Calculated properties

Crystal  Space group  Case  Method  Remark  Result
ζ′-SnAu5  -  Na_{Au} (next to 10 Au and 2 Sn), 1/20 substitution  r2SCAN meta-GGA  -  substitution energy E_sub -0.84 eV
Cu2In  Fd-3m  neutral B interstitial, 24-atom cell  DFT (PBEsol)  -  near-Fermi-level density of states (DOS, window half-width ≈ 0.4 eV) 0.224 states/eV per atom
PdCo6  #166  Ni_{Co} (site 1 of 3), 16.7% Ni doping  DFT (PBEsol)  -  near-Fermi-level density of states (DOS, window half-width ≈ 0.4 eV) 1.114 states/eV per atom; spin polarisation near the Fermi level -65.29 %; net μ_spin per cell 9.295 μB; largest on-site spin moment 1.796 μB
PdPt9Mn2  #123  V_{Pd}^0, cell size N_atoms = 48  r2SCAN meta-GGA  doubtful  net μ_spin per cell 39.16 μB
In2BiSe4  Imma  Ge substituting for In (6-fold site), 1 in 8  HSE06 hybrid DFT  -  near-Fermi-level density of states (DOS, window half-width ≈ 0.4 eV) 0.175 states/eV per atom
AlFeRuTa  #216  (110) facet, 17.0 Å thick  r2SCAN meta-GGA  doubtful: the cells may be in different spin or electronic states, so their differences needn't come from the stated change  specific surface energy 3.04 J/m2
SnPdZr  #62  (010) facet, 6.8 Å thick  HSE06 hybrid DFT  -  near-Fermi-level density of states (DOS, window half-width ≈ 0.2 eV) 0.677 states/eV per atom
InPt2Hf2Sb  #122  -  r2SCAN+D3(BJ)  -  theoretical lowest direct bandgap 1.032 eV
ordered Hf0.5Zr0.5SSe  #8  2D slab, 3-layer slab  sX-LDA  -  theoretical lowest direct bandgap 1.007 eV
ordered Ba0.5Ca0.5GaSi  #194  Ga_{Si}^0, cell size N_atoms = 36  r2SCAN meta-GGA  -  average outward movement of the atoms coordinating the defect site -0.004 angstrom; maximum host-atom displacement Δr_max 0.101 angstrom
SnAsTe3  #160  2D slab, 2-layer slab  rVV10  -  work function φ 5.11 eV
PtRhWV  #47  Re_{W}, 1/8 substitution  HISS  -  near-Fermi-level density of states (DOS, window half-width ≈ 0.4 eV) 0.359 states/eV per atom
Cu2NiMo  #99  -  r2SCAN meta-GGA  -  formation enthalpy 0.08 eV per atom
Sc3CuAl2  P4/mmm  (101) surface, 9.2 Å film  HSE06 hybrid DFT  -  near-Fermi-level density of states (DOS, window half-width ≈ 0.2 eV) 0.457 states/eV per atom
Fe2AsPSe2  #4  -  HSE06 hybrid DFT  -  ρ_calc 7.041 g/cc; mean distance to the closest neighbouring atom 2.295 angstrom; cell parameter a 5.749 angstrom; b lattice parameter 5.765 angstrom; unit cell dimension c 5.804 angstrom; conventional-cell β 113.0 degrees
Ni12Gd2As7  #174  La_{Gd} (18-fold site), 1/4 substitution  DFT (PBEsol)  -  substitution energy E_sub 0.25 eV